Zr5Ga2Sn2 [Cmce] was studied in DFT-r2SCAN, where its absorptive part of the interband relative permittivity at 3 eV equals 13 and its absorptive part of the interband relative permittivity at 5 eV equals 10.

Within r²SCAN+U, BaMnNpO5 [C2/c, monoclinic] is found to have a cell volume per atom of 17 Å³/atom.

Within DFT-r2SCAN, Cu3Au6Zn2 [P-1] is found to have an enthalpy of formation of -0.1 eV per atom.

alpha-lanthanum sulfide was studied in r²SCAN+rVV10, where its C11 equals 107 GPa, its C12 equals 57.8 GPa, its C13 equals 54.3 GPa, its C22 equals 143 GPa, its C23 equals 52.5 GPa and its C33 equals 118 GPa.

Zr2MnAl [P4/mmm, tetragonal] was studied in DFT-r2SCAN, where its absorptive part of the interband relative permittivity at 3 eV equals 14 and its absorptive part of the interband relative permittivity at 5 eV equals 7.9.

WRh2Ir [Amm2, orthorhombic] was studied in DFT-r2SCAN, where its ħω_p (intraband, unscreened) equals 4.36 eV, its minimum principal-axis bare plasma energy ħω_p,min equals 4.16 eV, its solar absorptance at zero transmittance equals 38 %, its visible transmittance T_vis at a film thickness of 10 nm equals 8 %, its hyperbolic window width equals 0.00 eV and its mean interband ε″ (800–2500 nm) equals 39.

YbCdSn [P-62m, hexagonal] was studied in DFT-r2SCAN, where its Fermi-level density of states equals 0.17 per eV per atom.

Cs2IrF7 [C2/c, monoclinic] was studied in DFT-r2SCAN, where its cell volume per atom equals 18 Å³/atom.

Zr4TaRu5 [P4/mmm, tetragonal] was studied in DFT-r2SCAN, where its reflectance at 450 nm equals 51 %, its reflectance at 550 nm equals 51 %, its reflectance at 633 nm equals 51 % and its reflectance at 650 nm equals 52 %.

C6H6N4O3Pb [P-1] was studied in r²SCAN+rVV10, where its VB1–VB2 splitting equals 0.05 eV.

Within DFT-r2SCAN, BaV10S16 [P-1, triclinic] is found to have a magnetic moment of 0.3 μB/atom.

Ti5Al [Cmmm, orthorhombic] was studied in DFT-r2SCAN, where its ρλ product along the least favorable axis equals 32.6 ×10⁻¹⁶ Ω m².

Within DFT-r2SCAN, ordered Mg2In0.5Ga0.5 [C2/m, monoclinic] is found to have a cell volume per atom of 21 Å³/atom.

Ba2CdAsP [Cmc2_1, orthorhombic] was studied in r²SCAN+rVV10 shifted to the HSE06 gap, where its n(0) equals 3.01, its electronic part of the relative permittivity (ε_el) equals 9.05, its refractive index at a wavelength of 589 nm equals 3.66, its long-wavelength birefringence equals 0.034, its birefringence Δn at 589 nm equals 0.136 and its optical absorption edge at 1 μm⁻¹ (direct transitions only) equals 1.42 eV.

K2PrErSe4 [P2/m, monoclinic] was studied in r²SCAN+rVV10, where its electron effective mass equals 0.55 m_e.

Within DFT-r2SCAN, Sr2Au3In4Ga [P-4m2] is found to have an average QTAIM charge of Sr of 1.44 e, an average QTAIM charge of Au of -1.19 e, an average QTAIM charge of In of 0.23 e and an average QTAIM charge of Ga of -0.24 e.